Simulation summary

AlPtCaBa in R3m by r2SCAN+rVV10 → net spin magnetic moment including spin–orbit interaction 0.70 μB per formula unit
Au3F8 in P2_1/c by r2SCAN+rVV10 → net spin magnetic moment including spin–orbit interaction 0.93 μB per formula unit
CsOsP in P4/nmm by r2SCAN+rVV10 → net spin magnetic moment including spin–orbit interaction 0.19 μB per formula unit
Ni3SnP4O16 in Pm by r2SCAN+U → net spin magnetic moment including spin–orbit interaction 4.00 μB per formula unit
Ba8Rh2Au3 in C2/m by r²SCAN → net spin magnetic moment including spin–orbit interaction 0.43 μB per formula unit
AuBa2 in C2/m by r2SCAN+rVV10 → net spin magnetic moment including spin–orbit interaction 0.13 μB per formula unit